At the vdW-DF-C09 level, CsBrF2 [R-3m] (-0.75% biaxial strain in the (0001) plane) shows a cell volume per atom of 22 A^3/atom.
According to AM05, Ni₂Au [I4/mmm, no. 139] has a formation enthalpy of 0.1 eV atom⁻¹.
According to HSE06, La2ZnAl3 [R-3m] (on the lattice of Sc2ZnAl3) has an electronic density of states near the Fermi level (within about 0.2 eV) of 0.346 states/eV per atom.
At the r2SCAN level, HgMn₃Se₃Te [P3m1, no. 156] (remark: not the ground state) shows a hole conductivity effective mass (directional harmonic mean) of 0.200 m_e and a maximum site-projected spin moment of 4.568 μ_B.
At the EV93 level, TaCoSi [F4̄3m, no. 216] shows a theoretical smallest valence-to-conduction band gap at the same k-point of 1.734 eV.
According to LDA, ordered InP₀.₅Sb₀.₅ [I4̄2d, no. 122] has a formation enthalpy of -0.1 eV atom⁻¹.
According to LDA, WNbS2TeSe [Pm] has an electronic density of states near the Fermi level (within about 0.4 eV) of 0.410 states/eV per atom.
At the EV93 level, RbNaCdSe₂ [I4̄m2, no. 119] shows a hole conductivity effective mass (directional harmonic mean) of 0.696 m_e.
According to DD-RSH-CAM, K₂Li₂ZrTe₄ [C222, no. 21] has a theoretical bandgap of 2.8 eV.
According to SCAN+rVV10, PbHfO₃ [Ima2, no. 46] has a formation enthalpy of -2.8 eV atom⁻¹.
According to PET-OMAD-S+D3(BJ) (machine-learned potential), Cs₂SrF₄ [I4/mmm, no. 139] (+1% biaxial strain in the (001) plane) has a cell volume per atom of 23 A^3/atom.
At the OFR2 level, TiNb₂TaC₃ [R3m, no. 160] shows an electronic density of states near the Fermi level (within about 0.2 eV) of 0.532 states/eV per atom.